Calculated properties

compound  space group  case  functional  remark  true stress at the first instability (by a soft phonon) [GPa]  engineering tensile strain at the first instability [%]
PdSi  Pnma, #62  MnP-type structure, axes b < a < c, in tension along [100], other stresses relaxed  DFT-r2SCAN  not checked against measurements; approximate; only a few wavevectors were tested  13.4  14.7
RhAl  Pm3̄m, #221  in tension along [111], other stresses relaxed  DFT-r2SCAN  not checked against measurements; approximate; only a few wavevectors were tested  22.5  16.7